Calculated properties

Nd2PrLaO4Se3 in Amm2, orthorhombic
functional: r2SCAN meta-GGA
electron mass (along a): 0.098 m_e
electron mass (along b): 1.7 m_e
electron mass (along c): 3.1 m_e

MgNa2Po2 in Ibam, orthorhombic
functional: r2SCAN+rVV10
electron mass (along c): 0.14 m_e
electron mass (along a): 0.15 m_e
electron mass (along b): 0.15 m_e

Ca3Ge2P4 in P2_1/c, monoclinic
functional: r2SCAN meta-GGA
electron mass (at 8° from the normal to the bc plane): 0.36 m_e
electron mass (at 8° from c): 0.63 m_e
electron mass (along b): 1.7 m_e

NiFe3V2P6O24 in P1, triclinic
functional: r2SCAN+U
electron mass (at 15° from a): 9.5 m_e
electron mass (at 8° from [01−1]): 13 m_e
electron mass (at 10° from [1−1−1]): 34 m_e

FeBi4S7 in C2/m, monoclinic
functional: r2SCAN meta-GGA
electron mass (along b): 0.14 m_e
electron mass (at 3° from a): 0.25 m_e
electron mass (at 3° from the normal to the ab plane): 2.2 m_e

indium(III) selenide (In2Se3) in C2/m, monoclinic
functional: r2SCAN+rVV10
electron mass (at 22° from [10−1]): 0.11 m_e
electron mass (along b): 0.13 m_e
electron mass (at 8° from [101]): 0.23 m_e
expt.: In2Se3 (phase not stated): electron mass = 0.24 m_e

yttrium nitride (YN) in P6_3/mmc, hexagonal
functional: r2SCAN meta-GGA
electron mass (in the ab plane): 0.59 m_e
electron mass (along c): 0.22 m_e

C18H36N8O8S2 in P-1, triclinic
functional: r2SCAN+rVV10
electron mass (along a): 1.9 m_e
electron mass (at 6° from b): 8.8 m_e

FeLiI4 in P-42c, tetragonal
functional: r2SCAN+U+rVV10
electron mass (in the ab plane): 8.1 m_e

CdMn3Br8 in R-3m
functional: r2SCAN+U+rVV10
electron mass (in the ab plane): 0.38 m_e
electron mass (along c): 0.79 m_e

MnAcCsS4 in P2_1/m, monoclinic
functional: r2SCAN+rVV10
electron mass (at 19° from [101]): 14 m_e
electron mass (along [10−1]): 21 m_e
electron mass (along b): 27 m_e

CsMn(SeO4)2 in C2/m
functional: r2SCAN meta-GGA
electron mass (along b): 0.89 m_e